Calculated properties

With r2SCAN+rVV10, we obtain for the (010) surface of VW2Si6 (Immm) (15.6 Å film) a work function of 4.55 eV. With PET-OMAD-S (machine-learned potential), we obtain for the Bi_Nb defect in Nb3Te4 (P6_3/m, hexagonal) (on 1 of 12 sublattice sites) a substitution energy E_sub of 2.36 eV.